Calculated properties

| Compound | Symmetry | Theory | Remark | Result |
|---|---|---|---|---|
| Cd3S2BrCl | P213 | HSE06 hybrid DFT | - | calculated E_gap 3.29 eV |
| CoNi7Pt13Cu4Au3 | P4mm | r2SCAN meta-GGA | the magnetic order is undecided | largest atom-resolved magnetic moment 2.25 μ_B; volume magnetization μ0M 0.39 T; abs((N_↑ − N_↓)/(N_↑ + N_↓)) at EF 54 %; energy of the lowest non-ferromagnetic order relative to the ferromagnetic state 0.0 meV per magnetic atom |